Simulation summary

r2SCAN meta-GGA run on B2 TiFe(110) surface, slab thickness = 8.2 Å (remark: doubtful) finished: density of states within about 0.2 eV of the Fermi energy = 0.791 states/eV per atom
GGA-PBE run on Ti2NbN3 in I4/mmm, (001) surface, 6.5 Å film finished: density of states within about 0.2 eV of the Fermi energy = 0.359 states/eV per atom
AM05 run on CuO, (101) film, about 8 Å thick, with Se for the outermost O finished: density of states within about 0.2 eV of the Fermi energy = 0.503 states/eV per atom, spin polarization near the Fermi level = 3.89 %, largest local magnetic moment (spin contribution) = 0.219 Bohr magnetons
r2SCAN meta-GGA run on molybdenum diarsenide (MoAs₂) in C2/m finished: density of states within about 0.2 eV of the Fermi energy = 0.312 states/eV per atom
GGA-PBE run on ordered Al₀.₅Ga₀.₅As(110) surface in P4/mmm, slab thickness = 10.7 Å finished: density of states within about 0.2 eV of the Fermi energy = 0.517 states/eV per atom
GGA-PBEsol run on rock-salt zirconium nitride in Fm3̄m finished: density of states within about 0.2 eV of the Fermi energy = 0.323 states/eV per atom, mean magnitude of the group velocity on the Fermi surface = 10.44 10⁵ m/s
GGA-PBEsol run on B2 MgAu(110) surface, slab thickness = 6.9 Å finished: density of states within about 0.2 eV of the Fermi energy = 0.413 states/eV per atom
GGA-PBEsol run on ThCd₃ in P6₃/mmc finished: density of states within about 0.2 eV of the Fermi energy = 0.524 states/eV per atom, Hill-averaged shear modulus GH = 19.63 GPa, E_Hill = 54.34 GPa, stiffness matrix element C11 = 97.57 GPa, stiffness matrix element C12 = 77.16 GPa, stiffness matrix element C13 = 56.50 GPa